Computed values

PBEsol on rescaled r2SCAN geometries run on Rh in Fm-3m, cleavage through a sheet of Re on Rh sites in the (111) plane, 4.0 Re per nm² or 1 per 4 primitive cells of the plane, neutral cell, cut between atomic planes 2.19 Å apart (remark: the same calculation in r2SCAN missed its lab check; may be of another magnetic state) finished: change in relaxed cleavage energy per rhenium atom (energy of segregation from the crystal to the cleaved surface, negative means embrittlement) = 0.48 eV, relative change in relaxed W_sep vs. the pure crystal = 6.3 %